DFT results

MgZnPt6 [Fm-3m] was studied in AM05, where its calculated band-gap energy equals 0.00 eV.
Sn9Ge3Si8 [C2] (+2% uniaxial strain along [001]) was studied in HSE06, where its calculated band-gap energy equals 0.37 eV.
Within LDA, ZrICl [P1] (ordered Cm structure) is found to have a calculated band-gap energy of 0.31 eV.
ScNi3Ga2 [P6_3/mmc] (uniaxially strained by -3% along [0001]) was studied in HISS+SOC, where its calculated band-gap energy equals 0.00 eV.
Zr3Co4Ge4 [Immm] was studied in r²SCAN, where its calculated band-gap energy equals 0.00 eV.
Within SCAN+rVV10, V2Re2Mo3 [C2/m] is found to have a calculated band-gap energy of 0.00 eV.
Sn2Ge2Si3 [R3m] (+1.6% biaxial strain parallel to (0001)) was studied in GGA-PBEsol, where its calculated band-gap energy equals 0.00 eV.
Within HSE06, Hf4ZrN4 [I4/m] (-1.5% biaxial strain parallel to (001)) is found to have a calculated band-gap energy of 0.00 eV.